First-principles data

monoclinic hafnium oxide [P2_1/c, no. 14], Li_i–Y_Hf pair, charge +1, spin 1/2, about C1 symmetry, nucleus: O with 2 Hf at 2.01 to 2.09 Å and 1 Y at 2.16 Å, 2.9 Å from the atom with the most spin by r2SCAN on HSE06 geometries (remark: a lower, rearranged state exists) -> quadrupole coupling eQVzz/h of ¹⁷O 1.57 MHz, net spin on the atom (in its Voronoi cell) 0.041 electrons
α-alumina [R-3c, no. 167], Ni_i center, charge -1, spin 1/2, about C1 symmetry, nucleus: O with 4 Al at 1.79 to 2.15 Å, 2.72 Å from the atom with the most spin by r2SCAN on HSE06 geometries (remark: this charge is never the stable one) -> quadrupole coupling eQVzz/h of ¹⁷O 1.52 MHz, net spin on the atom (in its Voronoi cell) 0.028 electrons